| Formula | Space group | Case | Functional | Result |
|---|---|---|---|---|
| BaHgO2 | No. 166 | gap: HSE06 | the Bethe-Salpeter equation (on r2SCAN's bands) | BSE binding energy of the lowest singlet exciton 1.095 eV; energy of the first non-dark singlet exciton relative to the lowest singlet 160 meV; singlet–triplet exchange splitting of the lowest exciton 431.5 meV |
| CuAlBr4 | P-42c | gap: HSE06 | the Bethe-Salpeter equation (on r2SCAN's bands) | BSE binding energy of the lowest singlet exciton 0.743 eV; energy offset ΔE of the lowest optically bright exciton from the lowest singlet state 0.000 meV; energy of the first non-dark singlet exciton relative to the lowest singlet 0.000 meV; total oscillator strength of the lowest bright exciton 0.56 per nm³; oscillator strength of the first bright exciton along its strongest polarization direction 1.7 per nm³ |
| B4CO4 | No. 82 | gap: HSE06 | the Bethe-Salpeter equation (on r2SCAN's bands) | BSE binding energy of the lowest singlet exciton 0.504 eV; energy offset ΔE of the lowest optically bright exciton from the lowest singlet state 0.000 meV; total oscillator strength of the lowest bright exciton 0.96 per nm³; oscillator strength of the first bright exciton along its strongest polarization direction 1.4 per nm³; singlet–triplet exchange splitting of the lowest exciton 94.0 meV |
| Cu3TaTe4 | P-43m | gap: HSE06 | the Bethe-Salpeter equation (on r2SCAN's bands) | BSE binding energy of the lowest singlet exciton 0.154 eV; energy offset ΔE of the lowest optically bright exciton from the lowest singlet state 24 meV; total oscillator strength of the lowest bright exciton 0.15 per nm³; oscillator strength of the first bright exciton along its strongest polarization direction 0.1 per nm³ |
| Cl2FNbO | No. 36 | gap: G0W0 | the Bethe-Salpeter equation (on r2SCAN's bands) | BSE binding energy of the lowest singlet exciton 0.665 eV; energy of the first non-dark singlet exciton relative to the lowest singlet 0.000 meV; singlet–triplet exchange splitting of the lowest exciton 182.6 meV |
| LuRbS2 | No. 166 | gap: HSE06 | the Bethe-Salpeter equation (on r2SCAN's bands) | BSE binding energy of the lowest singlet exciton 0.495 eV; energy offset ΔE of the lowest optically bright exciton from the lowest singlet state 0.000 meV; total oscillator strength of the lowest bright exciton 0.70 per nm³; oscillator strength of the first bright exciton along its strongest polarization direction 1.0 per nm³; singlet–triplet exchange splitting of the lowest exciton 122.0 meV |
| BeLi2O2 | No. 122 | - | the Bethe-Salpeter equation (on r2SCAN's bands) | BSE binding energy of the lowest singlet exciton 0.994 eV; energy offset ΔE of the lowest optically bright exciton from the lowest singlet state 0.000 meV; total oscillator strength of the lowest bright exciton 5.16 per nm³; oscillator strength of the first bright exciton along its strongest polarization direction 15.5 per nm³; singlet–triplet exchange splitting of the lowest exciton 201.0 meV |